{"compound": "a-InGaZnO₄ (low density, 5.24 g/cc)", "system": "O atom (neighbours Ga at 1.80 Å (which has 3 O), Ga at 1.91 Å (4 O), Zn at 1.96 Å (4 O); 4.36 Å from the defect) at an O vacancy holding one H (charge 0; as H on metal; the missing O was bonded to 2 In and 2 Zn; nearest metals In at 2.0 Å, Zn at 2.2 Å, Zn at 2.2 Å, In at 2.2 Å and Ga at 2.7 Å)", "method": "LAK on r2SCAN geometries", "remark": "a learned potential made the glass; it may ionize in a larger cell; this form is never the stable one in HSE06", "atomic s spin population ρs in the PAW sphere [electrons]": 0.006, "p-orbital spin population in the atom's PAW sphere [electrons]": 0.075}